Simulation summary

[r2SCAN+rVV10] GaEt3 adsorbed on a free monolayer of MoS2, with one top S in 16 missing, adsorbed as the whole molecule, 0.72 per square nanometre (remark: not checked against measurements): E_ad (negative values indicate attraction to the surface) = -0.75 eV
[ωB97M-V//ωB97X-D3(BJ)] reaction FeOBr2(g) → FeOBr(g) + Br(g) (remark: not checked against measurements; the double hybrid and the other functionals disagree): D_0 = 1.53 eV
[transition-state theory on rev-vdW-DF2//r2SCAN+rVV10] clean (100)-oriented TiN surface, reaction HfCl4 → HfCl3* + Cl* at a full inhibitor layer of butanal (bound by butanal → C4H7O* + ½ H2; 5.6 per nm²), less one molecule per cell,, lateral cell area 1.78 nm², under 10 Pa of gas (remark: not checked against measurements; from a constrained structure, not a true saddle; other bonds change too; with estimated vibrations): decadic logarithm of the rate coefficient in s⁻¹ for reaction out of the adsorbed state at 250 °C = 10.9, log10 of the rate constant of the reverse reaction in s⁻¹ at 250 °C = 0.6, log10 of the one-way (forward) rate per site in s⁻¹ at 250 °C, with no reverse reaction = -0.1
[HISS] silicon (Si), nitrogen interstitial (N_i), spin state with total moment 0 μB for defect charge +1 and 1 μB for defect charge 0 (remark: such values missed their lab check): PL band width W(0 K) for electron capture by the +1 state = 0.04 eV, emission linewidth at 0 K for hole capture by the 0 charge state = 0.15 eV
[PBEsol] a single Mo adatom on Cu(100) with Ga in a quarter of its top layer (remark: not checked against measurements; the adatom is metastable, as it's lower once it enters or rearranges the surface; the added element's arrangement is assumed): minimum activation energy for surface diffusion by hopping = 0.630 eV, E_a for exchange with a surface atom = 0.471 eV
[HSE06 on r2SCAN geometries] VN in P-6m2, Cu migration by the interstitial mechanism (remark: not checked against measurements; a hybrid on so coarse a k-mesh is unreliable in a metal): E_m (3D) = 2.71 eV
[ωB97M-V without VV10//ωB97X-D3(BJ)] gaseous Ir(NH2)2, name: diamidoiridium (remark: not checked against measurements): static electronic polarizability (α_xx + α_yy + α_zz)/3 = 9.59 Å^3
[LDA] van der Waals stack of two oppositely oriented HfS2 monolayers in the AbC AcB arrangement, stacking read from the bottom up, capitals denote anions, perpendicular displacement field D/ε0, positive from bottom to top, ions clamped (remark: not checked against measurements): calculated energy gap in an applied field of -2 V/nm = 0.697 eV, calculated energy gap in an applied field of -1 V/nm = 0.792 eV, calculated energy gap in an applied field of -0.4 V/nm = 0.844 eV, calculated energy gap in an applied field of 0 V/nm = 0.874 eV, calculated energy gap in an applied field of 0.4 V/nm = 0.895 eV, calculated energy gap in an applied field of 1 V/nm = 0.888 eV
[r2SCAN + Boltzmann transport] B20 PtAl (remark: this method missed its lab check): electron mean free path λ at 295 K, from the ρλ product and the phonon-limited resistivity = 16.5 nm, λ_e (current-weighted, T = 295 K) = 19.2 nm
[harmonic transition-state theory on optB88-vdW//rev-vdW-DF2] the reaction MoOF3* → MoOF2* + F* on Mo(321) (remark: the same calculation in rev-vdW-DF2 missed its lab check on barriers): lg(k_fwd/s⁻¹) at 200 °C = 12.4, lg(k_fwd/s⁻¹) at 300 °C = 12.5, lg(k_fwd/s⁻¹) at 400 °C = 12.6, log10 of the reverse rate coefficient in s⁻¹ per surface site at 300 °C, for unit coverages of the reacting species = 5.6
[LC-ωPBE-D3(BJ)/SMD//B3LYP-D4] B–O scission by H3PO4(aq) + H3O⁺(aq) in borosilicate glass modeled as the B(OH)2–OSi(OH)3 cluster, 1 M pre-complexed etchant, +3 explicit H2O, associative route (remark: this method missed its lab check): Gibbs free energy of the reactant complex relative to the separated reactants at 25 °C = 13.1 kJ/mol, first transition-state free energy referenced to the reactants at infinite separation (boron–oxygen bond formation, 25 °C) = 46.2 kJ/mol, relative Gibbs energy of intermediate 1 (adduct, 25 °C, separated reactants = 0) = 27.2 kJ/mol, second-intermediate free energy referenced to the free reactants (adduct, 25 °C) = 51.8 kJ/mol, free energy of the product complex with respect to the isolated reactants at 25 °C = 34.2 kJ/mol
[ωB97M-V/SMD//B3LYP-D4] the first transition state in the aqueous cleavage of the B-O bond of B(OH)2-OPO(OH)2 (a cluster model of borophosphosilicate glass) by acid hydrolysis with H3O⁺, 3 further explicit waters, etchant at 1 mol/L, associative path; at this point: B-O forms: Wiberg bond index of the B–O bond to the leaving group = 0.84, IAO charge on the central B atom = 0.96 e, charge of the departing O atom in the intrinsic atomic orbital basis = -0.83 e, B-O Wiberg bond order (forming bond) = 0.22
[ωB97M-V//ωB97X-D3(BJ)] gas-phase ion-pair formation e⁻ + WO2Me → W(O)Me⁺ + O⁻ + e⁻ (remark: not checked against measurements): thermodynamic energy threshold E_thr at 0 K = 13.41 eV
[r2SCAN + T-matrix and Boltzmann transport] bixbyite indium oxide, vacant In lattice site, S6 site of the In sublattice, net charge -3, 1x10^20 defects per cm^3, ignoring scattering by free electrons and holes (remark: this method missed its lab check on dopants that give free carriers; the defect's scattering is probably a little low; a lower structure may have been missed; this charge state may not be the stable one): phonon thermal conductivity at room temperature with mean free paths limited to 20 nm by boundary scattering = 3.12 W/(m·K), phonon thermal conductivity at room temperature with mean free paths limited to 100 nm by boundary scattering = 4.65 W/(m·K), phonon thermal conductivity at room temperature with mean free paths limited to 1000 nm by boundary scattering = 7.23 W/(m·K)
[LDA] Zn-alloyed SrTiO3 perovskite with 1 Zn on the Sr sublattice per 4 formula units, stress-free, space group Pm, pseudocubic axes a ≤ b ≤ c, single domain at 0 K and fixed strain (remark: the same calculation in r2SCAN+rVV10 missed its lab check; the cell is polar, so this may be a frozen ferroelectric's response; omits the quantum motion that keeps real SrTiO3 non-polar): mean static dielectric constant ε_0 = 57.5, static dielectric tensor component ε_aa = 59.4, static permittivity in the b direction = 86.8, static dielectric constant along c = 26.4
[B2GP-PLYP-D3(BJ)//ωB97X-D3(BJ)] gas-phase dissociative electron attachment e⁻ + Ta(O)Me → TaO⁻ + CH3 (remark: not checked against measurements; spin-contaminated): thermodynamic energy threshold E_thr at 0 K = 1.88 eV
[harmonic transition-state theory on RPBE//rev-vdW-DF2] elementary step CHNH2* + * → CHNH* + H* on C54-TiSi2(111) with Si termination: lg(k_fwd/s⁻¹) at 200 °C = 2.5, lg(k_fwd/s⁻¹) at 300 °C = 4.3, lg(k_fwd/s⁻¹) at 400 °C = 5.5, log10 of the reverse rate coefficient in s⁻¹ per surface site at 300 °C, for unit coverages of the reacting species = 0.5
[r2SCAN-D4/SMD//B3LYP-D4] NH3-assisted oxidation by H2O2 in water of the Si-Ge bond in a Si(GeH3)(OH)2-GeH3 cluster representing SiGe, nonconcerted oxidation, 3 additional explicit H₂O, 1 M preformed etchant complex (remark: this method missed its lab check; the change with temperature is unreliable; ωB97M-V's barriers for Ge and SiGe are far above those from measured etch rates): log₁₀(k_TST/s⁻¹) per bond (80 °C, [preassociated etchant] = 1 M) = 6.4
[r2SCAN] amorphous mixed oxide of indium, gallium and zinc in the atomic proportions 4:2:3, In atom (bonded to 5 O; 3.57 Å from the defect) at an O vacancy holding two H (charge +2; as one H on metal and a hydroxyl; the missing O was bonded to 2 In and 2 Ga; nearest metals Ga at 1.8 Å, Ga at 2.2 Å, In at 2.4 Å, In at 2.5 Å and Zn at 3.5 Å) (remark: not checked against measurements; a learned potential made the glass; without the cell's charged background, about 0.2 eV higher per unit of positive charge; with the core hole its sign may differ): initial-state In 1s core-level shift (CLS) from the mean In binding energy in the defect-free film = -0.20 eV, In 1s BE shift (initial state only, same atom, defective minus pristine) = -0.09 eV
[LAK on r2SCAN geometries] amorphous Ga-Zn-O with Ga:Zn = 1:2, O atom (neighbours Ga at 1.87 Å (which has 4 O), Ga at 1.88 Å (4 O), Ga at 1.99 Å (4 O); 2.62 Å from the defect) at an O vacancy (charge +1; the missing O was bonded to 1 Ga and 2 Zn; nearest metals Ga at 1.8 Å, Zn at 2.1 Å, Zn at 2.3 Å, Zn at 3.2 Å and Ga at 3.4 Å) (remark: not checked against measurements; a learned potential made the glass; it may ionize in a larger cell; this form is never the stable one in HSE06): one-third of the trace of the ¹⁷O hyperfine tensor = -117 MHz, oxygen-17 principal hyperfine parameter A of smallest magnitude = -107 MHz, ¹⁷O HFC tensor principal value of intermediate magnitude = -108 MHz, ¹⁷O hyperfine coupling A_zz (largest-magnitude principal value) = -135 MHz
[r2SCAN-D4//ωB97X-D3(BJ)] gas-phase dissociative ionization e⁻ + HfEtCl → HfCl⁺ + C2H5 + 2 e⁻ (remark: not checked against measurements; the spin-orbit correction may lower a closed shell slightly too much): thermodynamic energy threshold E_thr at 0 K = 9.72 eV
[BEEF-vdW on rescaled rev-vdW-DF2 geometries] single Ta-for-Si substitution 0.6 Å under the mixed Co–Si termination of CoSi(100) (remark: the same calculation in rev-vdW-DF2 missed its lab check on pure metals; the clean slab may be magnetic): formation energy of substitutional Ta on the Si site (referenced to the elemental solids) = 0.88 eV
[r2SCAN] amorphous In-Ga oxide (In:Ga = 1:1), 12 O atoms (those within 4 Å of the defect) at interstitial H (charge -1; as H on metal; nearest metals In at 1.9 Å, In at 2.0 Å, Ga at 2.6 Å, In at 2.9 Å and Ga at 3.4 Å) (remark: not checked against measurements; a learned potential made the glass; usually not the lowest form at this charge; includes a lasting rearrangement of the glass; without the cell's charged background, about 0.2 eV higher per unit of positive charge): average initial-state O 1s core-level binding energy shift relative to the same atoms in the defect-free structure = 0.06 eV
[CCSD(T)//ωB97X-D3(BJ)] the gas-phase dissociative ionization e⁻ + GeMe3(NH2) → GeMe3 + NH2⁺ + 2 e⁻ (remark: not checked against measurements): thermodynamic energy threshold E_thr at 0 K = 14.98 eV
[transition-state theory on HSE06-D3(BJ)//r2SCAN+rVV10] amorphous MoO3 with 4.1 OH/nm² (model of the native oxide on Mo), reaction O-H* + Ru(EtCp)2 → O-Ru(EtCp)* + EtCpH (Ru(EtCp)2 = bis(ethylcyclopentadienyl)ruthenium), lateral cell area 1.46 nm², under 10 Pa of gas (remark: r2SCAN+rVV10 missed its lab check on sticking probabilities; an electron probably moves on adsorption; its electronic state is in doubt; one patch of a glass that a learned potential made; the adsorbed molecule is an ion): Arrhenius activation energy of the surface reaction starting from the adsorbed state at 250 °C = 1.46 eV, decadic logarithm of the rate coefficient in s⁻¹ for reaction out of the adsorbed state at 250 °C = -2.4
[scalar-relativistic ωB97M-V] an isolated pair of neutral Mo and Rh atoms, lowest electronic state found, head-on collision, by centre-of-mass energy (remark: not checked against measurements): r_min(E = 1 eV) = 1.738 Å, r_min(E = 3 eV) = 1.660 Å, r_min(E = 10 eV) = 1.517 Å, r_min(E = 30 eV) = 1.343 Å, r_min(E = 100 eV) = 1.120 Å, r_min(E = 300 eV) = 0.907 Å
[r2SCAN] B substituting for Si at the coincidence interface of tetragonal MoSi2(110) with Si-terminated 3C-SiC(111), solute on an Si site, 1.0 Å from the interface, 0.71 nm²/solute, 4:9 matched surface cells, rotated 0.1°, SiC strained by -2%/-2.3% (remark: not checked against measurements; an idealized interface, with no sites tried inside the SiC): E_seg relative to a substitutional site in bulk MoSi2 (negative if bound) = -0.08 eV
[r2SCAN] a Ga dangling bond (backed by three N) with added Cl near the interface of Al2SiO5 on GaN(0001), 0.8 Å into the GaN from interface 1, the Ga face, (0001), of GaN against Al2SiO5 (remark: one site in one model; shallow levels aren't counted; a lower structure may be missing; the passivant also bonds to other atoms): charge state with the lowest formation energy at every Fermi level in the GaN gap = 0.00 e
[PBEsol on r2SCAN+rVV10 geometries] (Al, Ta) co-doped rutile TiO2 with 1 Al and 1 Ta on Ti sites in 8 formula units, lowest-energy configuration found, (110) film under +2% biaxial strain, space group P1, ideal rutile axes with a ≤ b (remark: not checked against measurements; for one orientation of the dopants): mean Born effective charge Z*_aa of Ta = 7.09 e, mean Ta BEC along b = 7.16 e, average Born effective charge of Ta along the c axis = 8.51 e, mean Born effective charge Z*_aa of O = -2.86 e, mean O BEC along b = -2.86 e, average Born effective charge of O along the c axis = -3.37 e
[r2SCAN-D4//ωB97X-D3(BJ)] gas-phase ion-pair formation e⁻ + IrCp(CO) → Ir(CO)⁺ + Cp⁻ + e⁻ (remark: not checked against measurements; a ground state's spin is unsure): thermodynamic energy threshold E_thr at 0 K = 10.26 eV
[HSE06 on r2SCAN+rVV10 geometries] rock salt Al0.67Sc0.33N with Si on 12.5% of the cation sites and compensating vacancies on 4.17% of the cation sites, stress-free, one quasi-random Al24Sc16Si6N48 cell (remark: the same calculation in r2SCAN+rVV10 missed its lab check): energy above the wurtzite phase = 170.1 meV per formula unit
[HSE06 on r2SCAN+rVV10 geometries] polar orthorhombic (Pca21) ZrO2 with Co on 3.12% of the cation sites and compensating vacancies on 1.56% of the O sites, stress-free, one quasi-random Zr31CoO63 cell (remark: not checked against measurements): calculated band gap (counting any defect levels) = 4.3 eV